Crystal & Case & Method & Remark & Result \\
\hline
single Mn adatom at a close-packed step on the Cu(100) surface & - & transition-state theory on RPBE with r2SCAN+rVV10's prefactor & the same calculation in r2SCAN+rVV10 missed its lab check on barriers & rate per path of descending the step by a hop (25 °C) 29 s⁻¹; rate per path of descending the step by a hop (100 °C) 5000 s⁻¹; rate per path of descending the step by a hop (250 °C) 1.8e+06 s⁻¹; rate per path of descending the step by a hop (400 °C) 4.6e+07 s⁻¹ \\
amorphous In-Ga-Zn oxide (In:Ga:Zn = 1:1:4) & H atom (of a hydroxyl; nearest O at 0.983 and 1.82 Å; its O has Ga at 1.91 Å (which has 4 O), Zn at 2.06 Å (3 O), Zn at 2.46 Å (5 O)) at interstitial H (charge -1; as a hydroxyl; nearest metals Ga at 2.4 Å, Zn at 2.5 Å, Zn at 2.6 Å, Ga at 2.8 Å and Ga at 3.0 Å) & r²SCAN & such values missed their lab check, which had only other elements; a learned potential made the glass; it may ionize in a larger cell; metals trap two of the electrons, and in HSE06 such forms are almost never as stable as charge +1 & quadrupole coupling C_Q of ²H 0.238 MHz; field-gradient asymmetry η 0.04 \\
monoclinic HfO₂, space group P21/c, with Sn substituted on 6.25% of the cation sublattice & clamped to the polar phase's (001) plane at -2% biaxial strain, in its own lowest orientation, one quasi-random Hf30Sn2O64 cell & r²SCAN & not checked against measurements & mean static permittivity (at fixed strain) 16.9; static permittivity normal to the film (at fixed strain, with its long axis along the film's normal and its twofold axis in the film's plane) 14.7; mean optical permittivity 4.57; lowest principal static permittivity (at fixed strain) 14.1; middle principal static permittivity (at fixed strain) 17.9; highest principal static permittivity (at fixed strain) 18.7 \\
bare Cu(111) versus α-cristobalite SiO2(101) with 4.9 single silanols per nm² & initial uptake of HfCl4 with no inhibitor, precursor at 10 Pa & transition-state theory on r2SCAN+rVV10 (no better than guessing on published processes) & this method missed its lab check on sticking probabilities; first steps on ideal surfaces, not a film's selectivity; the limits are for a further step that takes 1 s or no time; this approach missed its lab check on selectivity; uptake on hydroxylated cristobalite may be too high & lower limit of log10 of the uptake rate on Cu(111) over that on hydroxylated cristobalite (150 °C) -3.0; lower limit of log10 of the uptake rate on Cu(111) over that on hydroxylated cristobalite (250 °C) -5.5; lower limit of log10 of the uptake rate on Cu(111) over that on hydroxylated cristobalite (350 °C) -7.2; upper limit of log10 of the uptake rate on Cu(111) over that on hydroxylated cristobalite (150 °C) 0.0; upper limit of log10 of the uptake rate on Cu(111) over that on hydroxylated cristobalite (250 °C) 0.0; upper limit of log10 of the uptake rate on Cu(111) over that on hydroxylated cristobalite (350 °C) 0.0 \\
gas-phase dissociative electron attachment e⁻ + In(OMe)2 → In(OMe) + OCH3⁻ & - & CCSD(T)//ωB97X-D3(BJ) & not checked against measurements & thermochemical threshold energy at 0 K -0.42 eV \\
an adlayer of NH3 on Hf/N-terminated HfN(100) & 1.03 nm² cell & rev-vdW-DF2 & the program warned about an electronic state & work function (1.0 per nm²) 2.56 eV; mean Bader charge per adsorbate (1.0 per nm²) -0.03 e; work function (1.9 per nm²) 2.42 eV; mean Bader charge per adsorbate (1.9 per nm²) -0.05 e; work function (2.9 per nm²) 2.46 eV; mean Bader charge per adsorbate (2.9 per nm²) -0.09 e \\
gas-phase dissociative electron attachment e⁻ + Si(iBu)F2 → SiF2⁻ + iBu & - & r2SCAN-D4//ωB97X-D3(BJ) & not checked against measurements & thermochemical threshold energy at 0 K 1.28 eV \\
gas-phase dissociative electron attachment e⁻ + MnCpF → MnCp⁻ + F & - & r2SCAN-D4//ωB97X-D3(BJ) & not checked against measurements & thermochemical threshold energy at 0 K 5.08 eV \\
diamond cubic silicon & N_Si–Sb_Si pair, charge 0, atom: Si with 1 N at 1.83 Å and 3 Si at 2.34 to 2.44 Å, 1.8 Å from the defect & HSE06 ΔSCF on r2SCAN geometries & such values missed their lab check; one k-point can split like atoms by about 0.3 eV; the frozen core may make Si's shifts 10 to 20% too large & core-level Si 2p binding-energy shift (relative to the perfect crystal) 0.95 eV \\
fluorinated rutile SnO₂(110) with 4.7 terminal F/nm² and 4.7 bridging F/nm², plus 6.2 adsorbed HF/nm² & removal of one surface atom as SnF4(g), 1.29 nm² cell & r2SCAN+rVV10 & not checked against measurements; a rebuilt layer, which a real surface needn't reach; an upper bound; sensitive to the slab's thickness & removal energy (at the easiest site found, with any ligands taken from the surface) 2.94 eV \\
NH₂* → NH* + H* on the Si-terminated NiSi₂(111) surface & - & rev-vdW-DF2 & not checked against measurements & reaction energy (each species adsorbed separately) 0.87 eV \\
wurtzite gallium(III) nitride & Cr_Ga, in its lowest form at each charge & DD-r2SCAN & not checked against measurements & lowest principal value of the elastic dipole (positive if it expands the crystal) (charge -1, Fermi level at the valence band top) 5.2 eV; middle principal value of the elastic dipole (positive if it expands the crystal) (charge -1, Fermi level at the valence band top) 6.2 eV; highest principal value of the elastic dipole (positive if it expands the crystal) (charge -1, Fermi level at the valence band top) 6.2 eV \\
the first transition state in the aqueous cleavage of the Si-O bond of Si(OH)F2-OSiH3 (a cluster model of SiO2) by HF with H3O⁺ & 3 further explicit waters, etchant at 1 mol/L, its parts already together, associative path; at this point: Si-F forms and H transfer & ωB97M-V/SMD//B3LYP-D4 & - & Si-O Wiberg bond order (bond to the leaving group) 0.77; intrinsic atomic orbital charge on the central Si 2.04 e; intrinsic atomic orbital charge on the leaving O -1.01 e; Si-F Wiberg bond order (forming bond) 0.17 \\
CH₃-capped (101) facet of SiO₂ in the α-cristobalite phase with 4.9 Si–CH₃ bonds per nm² & surface Si atom (bonded to 3 O, and to C of the adsorbate; 2.2 Å below the adsorbate-free surface's top heavy atom) beside reacted hexafluorobutadiene (turned into C5H3F6 (with CH3 from the slab, on Si)), coverage 0.61 per nm² & r2SCAN on r2SCAN+rVV10 geometries & other products may be lower & Bader charge of Si (ground state) 3.13 e; Bader charge of Si (with the core hole, counting its charge) 3.01 e \\
otherwise Cl-covered Si(001)-2×1 with rebonded SB steps & reaction Cl* + H* → HCl(g) (recombinative desorption) at two neighbouring rebonded atoms at a step's foot (Ge-Cl and Ge-H), 4.73 nm² cell & transition-state theory on HSE06-D3(BJ)//r2SCAN+rVV10 with a CCSD(T) cluster correction & r2SCAN+rVV10 missed its lab check on barriers; a state with two lone dangling bonds may have a lower, spin-polarized form; the products lie above the transition state; the saddle may be that of another motion & log10 of the rate constant of crossing the barrier in s⁻¹ (400 °C) -0.5; log10 of the rate constant of crossing the barrier in s⁻¹ (600 °C) 2.9; log10 of the rate constant of crossing the barrier in s⁻¹ (800 °C) 5.1; log10 of the rate constant of crossing the barrier in s⁻¹ (1000 °C) 6.5 \\
C–H activation step 1,3-CHD(ad) → c-CH₂CHCHCHCHCH(ad) + H(ad) on molybdenum (111) & chd: 1,3-cyclohexadiene & harmonic transition-state theory on optB88-vdW//rev-vdW-DF2 & the same calculation in rev-vdW-DF2 missed its lab check on barriers & log10 of the forward rate constant in s⁻¹ (200 °C) 10.8; log10 of the forward rate constant in s⁻¹ (300 °C) 11.2; log10 of the forward rate constant in s⁻¹ (400 °C) 11.5; log10 of the backward rate constant in s⁻¹ (300 °C, per site at unit coverages) 7.8; log10 of the reaction probability per collision from the gas (300 °C) 0.0 \\
conversion of H₂O₂ and Si(GeH₃)₂(OSiH₃)₂ to H₂O and Si(GeH₃)(OGeH₃)(OSiH₃)₂ in an aqueous medium & undissociated molecules at 1 mol/L in pure water, no explicit solvent & PBE0-D3(BJ)/SMD//B3LYP-D4 & checked against only a few measurements & Gibbs energy of reaction at 25 °C -451.0 kJ/mol \\
bct indium & r2SCAN structure & r²SCAN & - & ballistic conductance per area (across the (001) plane) 1.08 ×10¹⁵ S/m²; ballistic conductance per area (across the (100) plane) 0.964 ×10¹⁵ S/m²; ballistic conductance per area (across the (110) plane) 1.04 ×10¹⁵ S/m²; ballistic conductance per area (across the (101) plane) 1.02 ×10¹⁵ S/m²; ballistic conductance per area (across the (111) plane) 1.02 ×10¹⁵ S/m² \\
gas-phase ion-pair formation e⁻ + InMe2(NEt2) → InMe2⁻ + NEt2⁺ (rearranged) + e⁻ & - & PBE0-D3(BJ)//ωB97X-D3(BJ) & not checked against measurements & thermochemical threshold energy at 0 K 6.51 eV \\
α-beryllia & Zn_Be, charge -2, no free-carrier scattering, 1e20 defects/cm³ & r2SCAN + T-matrix and Boltzmann transport & this method missed its lab check on dopants that give free carriers; the defect's scattering is probably a little low & lattice thermal conductivity at 300 K (perpendicular to c) 103 W/(m K); lattice thermal conductivity at 300 K (along c) 107 W/(m K) \\
amorphous phase of InGaZnO₄ (270 K/ps quench) & nearest metal to an H on metal at an O vacancy holding one H (charge -1; with two electrons trapped on metals) & LAK ΔSCF on r2SCAN geometries & not checked against measurements; a learned potential made the glass; without the cell's charged background, about 0.2 eV higher per unit of positive charge; most sites may ionize in a larger cell; most sites include a lasting rearrangement of the glass; most sites are probably less stable than at charge +1 & core-level Zn 2p binding-energy shift (relative to its element's mean in the defect-free film, mean over 7 sites where that is Zn) 0.24 eV; core-level Zn 2p binding-energy shift (relative to its element's mean in the defect-free film, lowest of 7 sites where that is Zn) 0.00 eV; core-level Zn 2p binding-energy shift (relative to its element's mean in the defect-free film, highest of 7 sites where that is Zn) 0.67 eV \\
diamond (carbon) & S_C, charge +1, 1 unpaired electron, no free-carrier scattering & r2SCAN + T-matrix and Boltzmann transport & this method missed its lab check on dopants that give free carriers; leaves out scattering by the defect's spin or reorientation & threshold defect concentration (lowering the lattice thermal conductivity at 300 K by 10%) 1.3e+18 cm⁻³; threshold defect concentration (lowering the lattice thermal conductivity at 300 K by 50%) 2e+19 cm⁻³ \\
N-Si2Ga dangling bond near the polar GaN/Si₃N₄ interfaces & 1.1 Å into the amorphous Si3N4 from interface 1, the Ga face, (0001), of GaN against Si3N4, total charge 0, reaction: N• + H2 → N-H + H & LC-ωPBE & one path at one site in one model; the released atom ends up bonded, not free; an end point may not be fully relaxed; not checked against measurements & energy of the initial state relative to the neutral dangling bond alone and H2 in the gas 1.88 eV; reaction energy from separated reactants to separated products 0.13 eV \\
the aqueous cleavage of the Si-O bond of Si(OH)-O at a corner of the cube Si8O12, whose other corners bear H (a cluster model of SiO2) by OH⁻ & 3 further explicit waters, etchant at 1 mol/L, associative path & B3LYP-D4/C-PCM & this method missed its lab check & Gibbs energy rise at 25 °C (between the two points that set ωB97M-V's barrier) 78.4 kJ/mol \\